First-principles data

Ru in fcc Rh (at the Σ3 (111)[1$\bar{1}$0] coherent twin STGB), solute coverage 1.33 atoms/nm²
functional: r2SCAN
remark: this method missed its lab check; the solute's site lies off the boundary plane
segregation energy from its most stable site in bulk Rh (negative if bound) (most stable site): -0.03 eV